DFT results

We ran DFT (LDA) on YScTa$_{2}$O$_{8}$ (space group P1) (remark: doubtful: it includes the strain energy of another functional's geometry) and found that its energy of mixing ΔE$_{mix}$ (reference states: ScTaO$_{4}$ and YTaO$_{4}$, both in space group Pc) is 38.04 meV per atom.